Simulation summary

[HISS] a Si vacancy near the interface of pseudomorphic Si on Si0.75Ge0.25(001), 7.6 Å into the Si0.75Ge0.25 from interface 1, at a site bonded to 1 Ge + 3 Si (remark: one site in one model; a broken-symmetry spin state; the same calculation in HSE06 missed its lab check): effective correlation energy U_eff at charge state +1 = 0.14 eV, effective correlation energy U_eff at charge state 0 = 0.62 eV, effective correlation energy U_eff at charge state -1 = 0.61 eV
[TASK] O interstitial near the interface of SiO2 on Si(001) at −1.5% biaxial strain, 0.1 Å into Si from interface 1, 2 Si bonds at q = 0, 2 Si bonds at q = -2 (remark: one site in one model; its rebonding leaves an atom further out short of a bond; the same calculation in HSE06 missed its lab check): effective correlation energy U_eff at charge state -1 = -2.78 eV
[r²SCAN] an N vacancy near the interface of Si3N4 on the polar faces of Al0.25Ga0.75N, 5.9 Å into the Al0.25Ga0.75N from interface 2, the N face, (000-1), of Al0.25Ga0.75N against Si3N4, at a site bonded to 2 Al + 2 Ga (remark: one site in one model; the same calculation in HSE06 missed its lab check): effective correlation energy U_eff at charge state 0 = 0.33 eV
[r²SCAN] O interstitial in amorphous Ga-Zn-O (Ga:Zn = 2:1), at a site where it rests at charge 0 as a peroxide ion, with O bonded to Ga at 1.95 Å, Zn at 2.03 Å, Ga at 2.03 Å, and O bonded to Ga at 1.99 Å, Zn at 2.22 Å (remark: a learned potential made the glass; not checked against measurements, and a related check on crystals missed; a single hole may be bound too weakly; one site in one model; includes a lasting rearrangement of the glass; a lower form of another sort isn't counted; the holes would rather be in the valence band): effective electron correlation energy (U) = -0.91 eV
[HSE] Si_C defect near the SiO2/4H-SiC(11-20) interface after nitridation of the SiO2, 4-fold Si-coordinated site in 4H-SiC, 6.8 Å away from interface 2 (remark: one site in one model; this method missed its lab check): effective correlation energy U_eff at charge state +1 = 0.43 eV
[r²SCAN] Hf substituting for Si near the interface between HfO2 and Si(001), 8.1 Å into the Si from interface 2, the lower (001) face of Si against HfO2, at a site bonded to 4 Si (remark: one site in one model; includes a wider rearrangement of the stack; its depth differs with its charge): effective correlation energy U_eff at charge state +1 = -0.44 eV, effective correlation energy U_eff at charge state 0 = 2.08 eV
[r²SCAN] an Al vacancy near the interface of SiO2 on the polar faces of Al0.25Ga0.75N, 3.1 Å into the Al0.25Ga0.75N from interface 1, the metal face, (0001), of Al0.25Ga0.75N against SiO2, at a site bonded to 4 N (remark: one site in one model; not converged with the cell's size; the same calculation in HSE06 missed its lab check): effective correlation energy U_eff at charge state -1 = 0.56 eV
[TASK] an O vacancy near the interface of GeO2 on Ge(111), 1.4 Å into the amorphous GeO2 from interface 1, at a site bonded to 2 Ge (remark: one site in one model; not converged with the cell's size; the same calculation in HSE06 missed its lab check): effective correlation energy U_eff at charge state +1 = -1.29 eV
[HISS] interstitial Si near the interface of Si4O5N2 on Si(001), 0.3 Å from interface 1 on the a-Si4O5N2 side, q = +2: 1 N + 3 Si neighbours, q = -2: 1 O + 2 Si neighbours (remark: one site in one model; includes a wider rearrangement of the stack; the defect moves or rebonds away from this site; not converged with the cell's size; the same calculation in HSE06 missed its lab check): effective correlation energy U_eff at charge state +1 = -1.45 eV
[HISS] interstitial H near the interface of amorphous SiO2 on monolayer MoS2, 0.4 Å into the monolayer MoS2 from interface 2, bonded to 1 O at charge +1, bonded to 1 S at charge -1 (remark: one site in one model; includes a wider rearrangement of the stack; the same calculation in HSE06 missed its lab check): effective correlation energy U_eff at charge state 0 = -0.14 eV
[r²SCAN] near-interface V_In in a pseudomorphic In0.5Ga0.5As/InP(001) heterostructure, In0.5Ga0.5As side of interface 1, depth 5.1 Å, 4 As first neighbours (remark: one site in one model; the defect moves or rebonds away from this site; not converged with the cell's size; the same calculation in HSE06 missed its lab check): effective correlation energy U_eff at charge state +2 = -0.45 eV, effective correlation energy U_eff at charge state +1 = 0.97 eV, effective correlation energy U_eff at charge state 0 = -0.57 eV
[HSE] N on O's site in amorphous In-Ga-Zn oxide (In:Ga:Zn = 2:3:1), mean over sites (remark: a learned potential made the glass; not checked against measurements, and a related check on crystals missed; a single hole may be bound too weakly): effective electron correlation energy (U) = -0.35 eV
[HISS] near-interface V_Al in a pseudomorphic Al0.25Ga0.75N/GaN(0001) heterostructure, interface 1 (Ga-polar (0001) GaN vs Al0.25Ga0.75N), 4.2 Å into Al0.25Ga0.75N, 4 N nearest neighbours (remark: one site in one model; the same calculation in HSE06 missed its lab check): effective correlation energy U_eff at charge state -1 = 0.54 eV, effective correlation energy U_eff at charge state -2 = 0.36 eV
[r²SCAN] O interstitial near where HfO2 meets the (0001) face of GaN, 3.5 Å on the HfO2 side of interface 1 (Ga-face GaN(0001)/a-HfO2), bonded to 3 Hf + 1 O at charge 0 and to 4 Hf at charge -2 (remark: one site in one model; includes a wider rearrangement of the stack; not converged with the cell's size; the same calculation in HSE06 missed its lab check): effective correlation energy U_eff at charge state -1 = -0.60 eV
[HISS] interstitial O in amorphous In-Ga-Zn oxide (In:Ga:Zn = 1:4:1), at a site where it rests at charge 0 as a peroxide ion, with O bonded to Ga at 1.92 Å, Ga at 1.95 Å, and O bonded to Ga at 2.03 Å, Zn at 2.06 Å (remark: a learned potential made the glass; not checked against measurements, and a related check on crystals missed; a single hole may be bound too weakly; one site in one model; includes a lasting rearrangement of the glass): effective electron correlation energy (U) = -0.80 eV
[HSE] an Al vacancy near the interface of Al2O3 on Al0.25Ga0.75N(0001), 4.1 Å into the Al0.25Ga0.75N from interface 2, the N face, (000-1), of Al0.25Ga0.75N against Al2O3, at a site bonded to 4 N (remark: one site in one model; a broken-symmetry spin state; this method missed its lab check): effective correlation energy U_eff at charge state 0 = 0.61 eV